1. Ga1 N1, pair made of a native N interstitial and substitutional Al on the Ga site, charge +2, spin 1/2, about C1 symmetry, nucleus: N with 4 Ga at 1.88 to 1.95 Å, 3.84 Å from the atom with the most spin: HSE06 nitrogen-14 hyperfine interaction tensor eigenvalue closest to zero 4.01 MHz, intermediate-magnitude principal value of the ¹⁴N hyperfine tensor 4.06 MHz, largest-magnitude principal component of the nitrogen-14 hyperfine interaction 8.96 MHz, core spin-polarisation contribution to the ¹⁴N Fermi contact term -1.52 MHz